First-principles data

At the DFT (PBEsol) level, a neutral Li-on-Sn antisite (site 1 of 2) in NaLiSn2Br6 in R3 (30-atom cell, from the pure elements) shows a formation energy of -0.74 eV. At the DFT-LDA level, neutral Se on the S site (SeS) (site 2 of 2) in trigonal ordered WS0.5Se1.5 in P3m1, no. 156 (relative to the pure elements, supercell of 48 atoms) (remark: doubtful: it includes the strain energy of another functional's geometry) shows a formation energy of 0.50 eV. At the MS-PBEl level, a neutral As vacancy (VAs) (site 2 of 4) in orthorhombic Ga7P3As4 in Imm2, no. 44 (relative to the pure elements, supercell of 28 atoms) (remark: doubtful: it includes the strain energy of another functional's geometry) shows a formation energy of 3.03 eV. According to PET-OMat-S+D3(BJ) (machine-learned potential), a neutral Cd vacancy (VCd) (next to 3 Se and 1 Te) in monoclinic ordered Mg0.2Cd0.8Se0.4Te0.6 in Cm, no. 8 (relative to the pure elements, supercell of 30 atoms) has a formation energy of 2.94 eV. According to HSE06 hybrid DFT, a neutral Cu vacancy (VCu) in rhombohedral intermetallic LaRhCuZn in R3m, no. 160 (relative to the pure elements, supercell of 32 atoms) (remark: doubtful: it includes the strain energy of another functional's geometry) has a formation energy of 0.45 eV. According to AM05, a neutral Mg vacancy (next to 3 Ag, 1 Ga and 10 Mg) in Mg6Ag2Ga in P-3m1 (36-atom cell, from the pure elements) (remark: doubtful: it includes the strain energy of another functional's geometry) has a formation energy of 0.44 eV. According to DFT (PBEsol), a neutral Sr vacancy (VSr) (5-fold site) in triclinic strontium osmium oxide (Sr3OsO6) in P-1, no. 2 (relative to the pure elements, supercell of 30 atoms) (remark: doubtful: the cell, or its vacuum, may be too small for this result) has a formation energy of 4.23 eV. According to DFT (PBEsol), neutral vanadium on the Pd site (14-fold site) in hexagonal intermetallic V3Pd4 in P6/mmm, no. 191 (28-atom simulation cell, Pd-rich chemical potentials) has a formation energy of 1.08 eV. At the optB88-vdW level, a neutral Rh vacancy (VRh) in cubic intermetallic CaRhCu4 in F-43m, no. 216 (relative to the pure elements, supercell of 24 atoms) (remark: doubtful: it includes the strain energy of another functional's geometry) shows a formation energy of 0.95 eV. According to DFT-LDA, a neutral Si vacancy (VSi) (site 9 of 9) in monoclinic ordered Sn0.25Si0.75 in Pm, no. 6 (24-atom simulation cell, Si-rich chemical potentials) (remark: doubtful: it includes the strain energy of another functional's geometry) has a formation energy of 1.26 eV. According to vdW-DF3-opt1, a neutral Al interstitial in Sc6Al2CO in Fm-3m (30-atom cell, from the pure elements) (remark: doubtful: it includes the strain energy of another functional's geometry) has a formation energy of 3.18 eV. At the DFT (PBEsol) level, a neutral P vacancy (VP) (4-fold site) in tetragonal calcium magnesium platinum phosphide (Ca2MgPt7P3) in I-4m2, no. 119 (relative to the pure elements, supercell of 26 atoms) shows a formation energy of 2.90 eV. According to OFR2, a neutral Pd vacancy (VPd) (8-fold site) in tetragonal intermetallic Ca3HfPd4 in P4/mmm, no. 123 (relative to the pure elements, supercell of 32 atoms) (remark: doubtful: it includes the strain energy of another functional's geometry) has a formation energy of 1.05 eV. According to MACE-MPA-0 (machine-learned potential), a neutral O vacancy (next to 1 Ge, 1 Hf and 1 Si) in Hf2GeSiO8 in Cmmm (24-atom cell, from the pure elements) has a formation energy of 3.99 eV. At the PET-OMAD-S (machine-learned potential) level, a neutral Al vacancy (VAl) (next to 9 Al and 3 W) in triclinic intermetallic WAl5 in P-1, no. 2 (36-atom simulation cell, W-rich chemical potentials) shows a formation energy of 1.16 eV. At the r2SCAN meta-GGA level, neutral Sc on the Ag site (ScAg) (next to 6 Ag and 8 Sc) in tetragonal intermetallic Sc2Ag3 in I4/mmm, no. 139 (25-atom simulation cell, Sc-rich chemical potentials) shows a formation energy of 0.62 eV. According to HSE06 hybrid DFT, a neutral Ru vacancy (next to 8 Hf) in Hf3ZrRu4 in Pmmm (32-atom cell, from the pure elements) (remark: doubtful: it includes the strain energy of another functional's geometry) has a formation energy of 3.01 eV. At the DFT (PBEsol) level, a neutral La vacancy (VLa) (15-fold site) in orthorhombic lanthanum aluminum silicide (La2AlSi) in Pmc2_1, no. 26 (relative to the pure elements, supercell of 32 atoms) shows a formation energy of 3.03 eV. At the PET-MAD-S 1.6+D3(BJ) (machine-learned potential) level, a neutral Se vacancy (VSe) (site 5 of 5) in trigonal Zr2Pt3S5Se5 in P3m1, no. 156 (relative to the pure elements, supercell of 45 atoms) shows a formation energy of 3.15 eV. According to r2SCAN meta-GGA, a neutral B interstitial (B_i) in orthorhombic Nb5B2As in Fmmm, no. 69 (relative to the pure elements, supercell of 32 atoms) has a formation energy of 2.40 eV. At the DFT (PBEsol) level, a neutral W vacancy (site 5 of 6) in TiTaW14 in Cmmm (32-atom cell, from the pure elements) shows a formation energy of 4.54 eV. At the r2SCAN meta-GGA level, a neutral C vacancy (site 1 of 3) in Zr7C3N4 in Cm (42-atom cell, from the pure elements) shows a formation energy of 1.84 eV. According to DFT (PBEsol), a neutral O vacancy (next to 1 Al, 1 Ga and 2 Ni) in NiGaAlO4 in Imma (28-atom cell, from the pure elements) (remark: not the ground state) has a formation energy of 4.19 eV. At the r2SCAN meta-GGA level, a neutral Al vacancy (VAl) (14-fold site) in monoclinic intermetallic CaFe4Al8 in C2/m, no. 12 (relative to the pure elements, supercell of 26 atoms) (remark: doubtful: it includes the strain energy of another functional's geometry) shows a formation energy of 2.29 eV.